Simulation summary

| formula | space group | case | method | remark | result |
|---|---|---|---|---|---|
| amorphous Ga2O3 | - | O atom (bonded to 3 Ga; to 4 Ga without the defect; 3.02 Å from the defect) at interstitial H (charge -1; as a hydroxyl; nearest metals Ga at 2.6 Å, Ga at 2.6 Å, Ga at 2.8 Å, Ga at 2.8 Å and Ga at 2.9 Å) | LAK on r2SCAN geometries | such values missed their lab check; a learned potential made the glass; metals trap two of the electrons, and in HSE06 such forms are almost never as stable as charge +1 | ¹⁷O quadrupolar coupling constant C_Q -3.27 MHz |
| the reaction SiCl* → Cl* + Si* on Rh(211) | - | - | optB88-vdW//rev-vdW-DF2 | not checked against measurements | reaction energy for separately adsorbed reactants and products -0.40 eV |
| perovskite-type PbSnO₃ | - | equilibrium R3c lattice, pseudocubic axes a, b, c from shortest to longest | r2SCAN+rVV10 | this method missed its lab check; the cell is polar, so this may be a frozen ferroelectric's response | soft-mode frequency along the a axis 55 1/cm; frequency of the b-polarised soft phonon 55 1/cm; soft-mode wavenumber along c 55 1/cm; soft-mode share of the a-axis lattice permittivity 0.40; ratio of the soft-mode dielectric strength to the ionic permittivity along b 0.29; relative weight of the soft mode in the phonon part of the permittivity (E ∥ c) 0.29 |
| α-cristobalite SiO2(101) with 4.9 single silanols per nm² | - | reaction O-SiMe3* + SiH2Cl2 → O-SiH2Cl* + SiMe3Cl (inhibitor's displacement; following O-H* + SiMe3(NMe2) → O-SiMe3* + HNMe2; the grafted Si is bonded to one O of the surface), 1.63 nm² cell | ωB97M-V//r2SCAN+rVV10 with a CCSD(T) cluster correction | not checked against measurements; other bonds change too | net reaction energy including product desorption, from separated reactants to separated products -0.02 eV; energy change from separated reactants to products still adsorbed on the surface -0.42 eV; E_des of the gaseous product 0.40 eV |
| dissociation of [Co(H₃SiO₄)(H₂O)₅]⁺ into [Co(H₃SiO₄)(OH)(H₂O)₄] and H⁺ in aqueous solution | - | ligand, in any protonation state: silicate | ωB97M-V/SMD//B3LYP-D4 with 12 explicit outer waters | this method missed its lab check; the method's mean absolute error on like measurements is 1.6 log units | acid dissociation constant (pKa) at 25 °C 9.3; standard Gibbs free energy of reaction at 25 °C 52.8 kJ mol⁻¹ |
| gas-phase dissociation Ni(NMe2)⁺ → Ni + NMe2⁺ | - | - | ωB97M-V//ωB97X-D3(BJ) | not checked against measurements; the double hybrid and the other functionals disagree; a ground state's spin is unsure; the ion is taken intact, though it has a lower isomer | fragmentation energy at 0 K 4.36 eV |
| a-HfO₂ slab with 6.7 surface OH per nm² | - | (cyclopentadienyl)tris(dimethylamido)hafnium adsorbed on a full inhibitor layer of acetylacetone (enol) (bound by Hacac + OH* → C5H7O2* + H2O; 3.3 per nm²), less one molecule per cell,, simulation cell cross-section 1.19 nm² | r2SCAN+rVV10 | not checked against measurements; one patch of a glass that a learned potential made | molecular E_ads, negative for exothermic adsorption -0.74 eV |
| reaction Zr(N(CH3)2)(Cp)* → Zr(N(CH3)2)* + (Cp)* on Si-terminated ZrSi2(021) (axes c < a < b) | - | - | optB88-vdW//rev-vdW-DF2 | this method puts whole depositions too far uphill | reaction energy for separately adsorbed reactants and products 1.09 eV |
| bare, unpassivated (101) surface of the anatase polymorph of TiO₂ | - | Cl atom (bonded to 2 Ti of the surface) of the adsorbed product of the step MoO2Cl* → MoO2* + Cl* (earlier: MoO2Cl2 dissociates at its bond to Cl), coverage 0.86 × 10¹⁴ cm⁻² | PBEsol ΔSCF on r2SCAN+rVV10 geometries | its lab check passed, but had no case like this; the product may have lower forms | Cl 2p3/2 XPS binding energy referred to the vacuum level of the surface before adsorption and calibrated to a single measured peak 203.91 eV |
| IrO(chd) adsorbed on Ir(211) | - | chd: 1,3-cyclohexadiene | rev-vdW-DF2 | this method missed its lab check | formation energy (reference phases: Ir(s), CH₄(g), H₂O(g), H₂(g)) 4.53 eV |
| rearranged OH-bearing amorphous InGaZnO₄ slab with 3.4 Br atoms per nm² in place of OH | - | 1.16 nm^2 surface supercell | r2SCAN+rVV10 | a rebuilt layer, which a real surface needn't reach; one patch of a glass that a learned potential made | total number of ruptured back bonds in the cell 4 |
| wurtzite cadmium selenide | P6₃mc | chromium interstitial | r2SCAN+rVV10 | - | Q_Bader(Cr), q = +2 1.13 e; Q_Bader(Cr), q = +1 0.83 e |